First-principles data

Crystal	Symmetry	System	Functional	Remark	Migration barrier for diffusion in three dimensions (without zero-point energy) [eV]	Migration barrier for diffusion in three dimensions (with zero-point energy from r2SCAN) [eV]
copper dialuminide	I4/mcm	S interstitial migration	RPBE on rescaled r²SCAN geometries	not checked against measurements	1.68	1.66